Computed values

compound, case, method, remark, result
"graphene (free-standing) with a six-atom, single-ring hole whose 6 rim atoms each bear one H, plus one C atom", as landed, r²SCAN+rVV10, -, harmonic wavenumber of the guest with the sheet held still (highest mode) 1520 cm-1; harmonic wavenumber of the guest with the sheet held still (2nd highest mode) 576 cm-1; harmonic wavenumber of the guest with the sheet held still (3rd highest mode) 379 cm-1
"single Br atom on free-standing 1H-MoS2 (monolayer), O_S substitutional defect on the upper face", where it settles when brought in from above, r²SCAN+rVV10, within the noise, harmonic wavenumber of the guest with the sheet held still (highest mode) 77 cm-1; harmonic wavenumber of the guest with the sheet held still (2nd highest mode) 44 cm-1; harmonic wavenumber of the guest with the sheet held still (3rd highest mode) 33 cm-1
one O atom on free-standing graphene with a six-atom hole (one ring) whose 6 rim atoms are replaced by O, at the transition state for passing through, r²SCAN+rVV10, "the top is that of leaving the landing site, not of the opening itself; changing places with one of the sheet's atoms may be far easier; within the noise", "harmonic wavenumber of the guest with the sheet held still (highest mode) 37 cm-1; harmonic wavenumber of the guest with the sheet held still (2nd highest mode, negative if imaginary) -45 cm-1; harmonic wavenumber of the guest with the sheet held still (3rd highest mode, negative if imaginary) -75 cm-1"
one HCl molecule on free-standing monolayer h-BN with a triangular 16-atom hole (ten B and six N) whose 12 rim atoms are replaced by O, "the relaxed defect's two sides differ, and one is called the upper, at the transition state for passing through", r²SCAN+rVV10, -, harmonic wavenumber of the guest with the sheet held still (highest mode) 2802 cm-1; harmonic wavenumber of the guest with the sheet held still (2nd highest mode) 385 cm-1; harmonic wavenumber of the guest with the sheet held still (3rd highest mode) 346 cm-1
one N atom on suspended monolayer hexagonal BN with a tetravacancy of one B and its three bonded neighbours, as landed, r²SCAN+rVV10, -, harmonic wavenumber of the guest with the sheet held still (highest mode) 1073 cm-1; harmonic wavenumber of the guest with the sheet held still (2nd highest mode) 626 cm-1; harmonic wavenumber of the guest with the sheet held still (3rd highest mode) 277 cm-1
one Se atom on free-standing graphene with a divacancy whose 4 rim atoms are replaced by O, as landed, r²SCAN+rVV10, -, harmonic wavenumber of the guest with the sheet held still (highest mode) 221 cm-1; harmonic wavenumber of the guest with the sheet held still (2nd highest mode) 113 cm-1; harmonic wavenumber of the guest with the sheet held still (3rd highest mode) 109 cm-1